{"formula": "β-Ga2O3", "sg": "C2/m", "case": "Al on Ga's site next to Mg on Ga's site, charge -1, on the Ga site with 6 O at 1.94 to 2.08 Å, atom: O with 1 Ga at 1.81 Å, 1 Al at 1.83 Å and 1 Mg at 2.03 Å, 1.8 Å from the defect", "xc": "PBEsol ΔSCF on r2SCAN geometries", "remark": "such values missed their lab check", "oxygen 1s core-electron binding energy minus its value at the same site in the defect-free lattice [eV]": -0.91, "O 1s core-level shift with respect to the site-averaged pristine bulk value [eV]": -1.13}
{"formula": "cleavage of SiH3CH3* into SiH2CH3* + H* on a NbSi2(10-12) slab terminated by Si and pre-covered by 7.8 CH3 per nm²", "case": "periodic surface cell of 1.53 square nanometres", "xc": "r2SCAN+rVV10//rev-vdW-DF2", "remark": "the same calculation in rev-vdW-DF2 missed its lab check on clean surfaces' barriers; the surface itself rearranges; the barrier may be far too high, as the path may not begin at the reactant's lowest pose; the layer rearranges into a higher form than its reference, and a lower one may exist; may include a further rebuilding of the surface", "activation energy (Ea) relative to the adsorbed reactant state [eV]": 0.26}
{"formula": "amorphous indium-gallium oxide (1:1 In:Ga)", "case": "In atom (bonded to 5 O; 3.56 Å from the defect) at an O vacancy (charge +2; the missing O was bonded to 3 In and 1 Ga; nearest metals In at 2.1 Å, Ga at 2.2 Å, In at 2.3 Å, In at 2.6 Å and Ga at 3.4 Å)", "xc": "r²SCAN", "remark": "such values missed their lab check, which had only other elements; a learned potential made the glass", "nuclear quadrupole interaction constant C_Q(¹¹⁵In) [MHz]": 77, "ηQ": 0.79}
{"formula": "bare wurtzite ZnO(10-10)", "case": "ordered monolayer of the carboxylic acid C3H6O2 (R-COOH → RCOO* + H*, R = ethyl, H* on a surface anion), surface density 3.98 molecules per nm², 2 in each cell", "xc": "r2SCAN+rVV10 on rev-vdW-DF2 geometries", "remark": "not checked against measurements", "per-molecule reaction energy ΔEr (from the uncoated surface and gaseous reactant, ΔEr < 0 favorable) [eV]": -2.38}
{"formula": "amorphous In-Ga-Zn oxide (In:Ga:Zn = 3:2:1)", "case": "Zn atom (neighbours O at 1.92, 1.93, 2.02 and 2.03 Å; nearest metal Zn at 2.74 Å; 2.27 Å from the defect) at interstitial H (charge +1; as a hydroxyl; nearest metals Zn at 2.3 Å, In at 2.4 Å, In at 2.6 Å, In at 2.7 Å and In at 3.5 Å)", "xc": "HSE06 ΔSCF on r2SCAN geometries", "remark": "not checked against measurements; a learned potential made the glass; without the cell's charged background, about 0.2 eV higher per unit of positive charge", "Zn 2p binding energy relative to the average for zinc in the defect-free film [eV]": 0.18}
{"formula": "ordered Hf0.5Zr0.5O2", "sg": "No. 7", "case": "Mn(Hf), polar orthorhombic phase, Hf and Zr in alternate (001) planes, charge -1, spin 2, about C1 symmetry, nucleus: O with 1 Hf at 2.04 Å and 2 Zr at 2.04 to 2.14 Å, 2.71 Å from the atom with the most spin", "xc": "DD-PBE0 on HSE06 geometries", "Fermi contact hyperfine coupling a_iso of ¹⁷O [MHz]": -2.83, "¹⁷O dipolar hyperfine coupling T (A∥ = a_iso + 2T) [MHz]": -0.93, "eQV_zz/h at the ¹⁷O nucleus [MHz]": 0.87, "integrated spin magnetization in the atom's Voronoi volume [electrons]": 0.015}
{"formula": "clean (11-20) surface of the 4H polytype of SiC", "case": "surface Si atom (bonded to 3 C, and to O of the adsorbate; 0.1 Å below the adsorbate-free surface's top heavy atom; one of 3 alike) beside adsorbed atomic O, surface coverage 0.93 nm⁻²", "xc": "r2SCAN ΔSCF on r2SCAN+rVV10 geometries", "remark": "a bond of the surface opens", "EB(Si 2p3/2) (adsorbate-free surface E_vac = 0, calibrated to one experimental line) [eV]": 106.08, "Si 2p3/2 CLS relative to the substrate component [eV]": 0.55, "initial-state part of BE(Si 2p3/2) − BE(substrate Si 2p3/2) [eV]": 0.52, "final-state relaxation term in BE(Si 2p3/2) − BE(substrate Si 2p3/2) [eV]": 0.03}
{"formula": "gas-phase oxidative addition of SiH2Cl2 to Ir(CH2CHCH2)(CO)3 to form IrH(CH2CHCH2)(SiHCl2)(CO)3", "xc": "r2SCAN-D4//ωB97X-D3(BJ)", "remark": "the same calculation in ωB97M-V missed its lab check on transition metals' reaction enthalpies", "298 K reaction enthalpy [kJ/mol]": -49.2}
{"formula": "reaction Al(EtCp)I2* → AlI2* + (EtCp)* on Al-terminated Ni2Al3(10-11)", "xc": "optB88-vdW//rev-vdW-DF2", "remark": "this method puts whole depositions too far uphill; an adsorbate's ring lies on the surface, and has nearly left its metal", "ΔEr (each adsorbed species calculated separately) [eV]": -0.28}
{"formula": "Mo-Al compound Mo3Al", "sg": "No. 223", "case": "V(Mo)×", "xc": "r²SCAN", "remark": "not checked against measurements", "E_f (bulk Mo reference) [eV]": 3.36}
{"formula": "heterobilayer of PtSSe atop HfS2 obtained from AbC CbA stacking by shifting the upper layer 1/6 of the cell's long diagonal, Se-Pt-S from the bottom", "case": "lateral sites named A, B, C from below, anions in upper case, cations in lower case, layers strained to a common in-plane lattice, AbC AcB at 1/3", "xc": "r2SCAN+rVV10", "remark": "not checked against measurements", "energy difference relative to the AbC AcB stacking configuration [meV per unit cell]": 46.66, "interlayer spacing d (between the facing atomic planes) [Å]": 3.449, "change in electrostatic potential from the bottom vacuum to the top vacuum [mV]": -646.3}
{"formula": "surface step W(C6H6)* + O* → W* + cyclo[CH(O)CHCHCHCHCH]* on W(110)", "xc": "harmonic transition-state theory on rev-vdW-DF2", "remark": "this method missed its lab check on barriers; an adsorbate's ring lies on the surface, and has nearly left its metal; the barrier may be far too high, as the path may not begin at the reactant's lowest pose; only an estimate, as no saddle converged", "log10 of the site-normalized forward rate constant in s⁻¹ at unit coverages, 200 °C": -13.6, "log10 of the site-normalized forward rate constant in s⁻¹ at unit coverages, 300 °C": -9.0, "log10 of the site-normalized forward rate constant in s⁻¹ at unit coverages, 400 °C": -5.7}
{"formula": "single H substituting for one O in amorphous In–Nb oxide of composition In:Nb = 5:1", "case": "one H–In bond (1.79 Å) and one H–Nb bond (2.19 Å), first O neighbour of H at 2.51 Å, defect in the -1 charge state", "xc": "r²SCAN", "remark": "a learned potential made the glass; this method's wavenumbers just missed their lab check", "top harmonic frequency among the H vibrations [1/cm]": 1567, "Bader charge of H [e]": -0.46}
{"formula": "O-modified monolayer MoS2 (5.7 O/nm²)", "case": "recoil ejection of SO3 from the surface, kick along the outward normal to the group SO3 as a whole with ligands that it shared with its neighbours, which has 1 S-Mo, 1 S-O and 1 O-Mo bonds to the surface and whose S lies 1.18 Å below the highest atom, 1.40 nm² cell at 0 K", "xc": "r2SCAN molecular dynamics", "remark": "not checked against measurements; may be off, as the trajectory didn't conserve energy well", "estimated residual outward kinetic energy of SO3 after escape, for a recoil energy of 3.903 eV [eV]": 0.36}
{"formula": "wurtzite gallium nitride", "sg": "No. 186", "case": "B(Ga)–Fe(Ga) complex, charge +1, spin 3, about C1 symmetry, nucleus: Ga with 4 N at 1.93 to 1.95 Å, 5.5 Å from the atom with the most spin", "xc": "r2SCAN on HSE06 geometries", "remark": "a state with opposed spins is lower; not HSE06's ground state", "⁶⁹Ga quadrupolar coupling constant CQ [MHz]": 12.2, "integrated spin magnetization in the atom's Voronoi volume [electrons]": -0.006}
{"formula": "hydroxylated (0001) slab of hexagonal La2O3 bearing 10.0 OH per square nanometer of surface", "case": "reaction OH* + AcOH → OAc* + H2O (surface group's replacement), 1.20 nm² simulation cell", "xc": "r2SCAN+rVV10", "remark": "not checked against measurements; no saddle was found; the product isn't quite the equation's", "Ea from the start of the path [eV]": 0.00, "overall energy barrier including desorption (largest rise from any state to a later one) [eV]": 0.47}
{"formula": "bare GaAs (110) substrate", "case": "surface Ga atom (bonded to 3 As, and to C of the adsorbate; 0.1 Å below the adsorbate-free surface's top heavy atom) beside reacted GaEt3 (split into C4H10Ga (on As) and C2H5 (on Ga)), surface coverage 0.74 nm⁻²", "xc": "r2SCAN ΔSCF on r2SCAN+rVV10 geometries", "remark": "its lab check passed, but had no case like this; other products may be lower", "Ga 2p3/2 CLS relative to the substrate component [eV]": -0.41, "initial-state part of BE(Ga 2p3/2) − BE(substrate Ga 2p3/2) [eV]": -0.67, "final-state relaxation term in BE(Ga 2p3/2) − BE(substrate Ga 2p3/2) [eV]": 0.26}
{"formula": "the aqueous cleavage of the Si-O bond of Si(OH)3-OB(OH)3⁻ (a cluster model of borosilicate glass) by HF with HCl", "case": "3 further explicit waters, etchant at 1 mol/L, its parts already together, associative path", "xc": "ωB97M-V/SMD//B3LYP-D4", "remark": "this method missed its lab check", "ΔE(IM3, adduct) relative to separated reactants [kJ/mol]": -88.7, "electronic energy of the 4th TS (H is transferred) minus the sum of the electronic energies of the isolated reactants [kJ/mol]": -88.3, "ΔEel for separated reactants → Int4 (adduct) [kJ/mol]": -113.8, "electronic energy ΔE of transition state 5 (Si–O scission) with respect to the free reactants [kJ/mol]": -98.7, "electronic energy of the post-reaction complex with respect to the separated reactants [kJ/mol]": -129.8}
{"formula": "bulk solid phase of LaCl3", "sg": "P63/m", "case": "etch reaction LaCl3(s) + 2 H2(g) → LaH2Cl(g) + 2 HCl(g)", "xc": "ωB97M-V//r2SCAN+rVV10", "remark": "only r2SCAN+rVV10 has a lab check's verdict", "ΔE_rxn per atom removed (overall reaction) [eV]": 8.59}
{"formula": "encounter complex of Cu(acac)2 and CH3CH(CH3)OH prior to gas-phase protonolysis of an acac ligand, forming Cu(CH3CH(CH3)O)(acac) + Hacac", "case": "doublet; Hacac: acetylacetone (enol), acac: acetylacetonate", "xc": "ωB97X-D3(BJ)", "entropy change from the isolated reactants at 298 K and 1 bar [J/(mol K)]": -165.8, "Hirshfeld charge of the first reactant fragment [e]": -0.06, "α minus β electron population on the first reactant's atoms": 1.00}
{"formula": "amorphous indium-zinc oxide (1:2 In:Zn)", "case": "In atom (bonded to 5 O at 2.09 to 2.13 Å), defect-free, melt-quenched sample 3", "xc": "r2SCAN with semicore states", "remark": "such values missed their lab check, which had only other elements; a learned potential made the glass", "nuclear quadrupole interaction constant C_Q(¹¹⁵In) [MHz]": 291}
{"formula": "beta-silicon nitride", "case": "B(Si)–Hf(Si) complex, charge 0, spin 1/2, about Cs symmetry, nucleus: Si with 4 N at 1.69 to 1.76 Å, 1.76 Å from the atom with the most spin", "xc": "PBEsol on HSE06 geometries", "remark": "the isotropic part lacks core polarization", "²⁹Si Fermi contact term [MHz]": 15.4, "anisotropic ²⁹Si hyperfine constant b (A∥ = a + 2b) [MHz]": 0.45}
{"formula": "adsorbed HCOOH splitting into adsorbed HCO and OH on Rh(111) predosed with 1.9 (EtCp) per nm²", "case": "periodic surface cell of 1.57 square nanometres", "xc": "rev-vdW-DF2", "remark": "this method missed its lab check on clean surfaces' barriers", "activation energy (Ea) relative to the adsorbed reactant state [eV]": 0.38, "reverse activation barrier from the separately adsorbed products [eV]": 0.61}
{"formula": "wurtzite beryllium oxide", "case": "As(O), charge state 0, 1 unpaired electron, isotropic average", "xc": "HSE06 (partly with r2SCAN force constants) + T-matrix and Boltzmann transport", "remark": "the same calculation in r2SCAN missed its lab check; leaves out scattering by the defect's spin or reorientation; from a small supercell, whose images affect the defect strongly", "defect density threshold for 10% suppression of κph at T = 300 K [cm^-3]": 3.7e+18, "defect density threshold for 50% suppression of κph at T = 300 K [cm^-3]": 4.3e+19}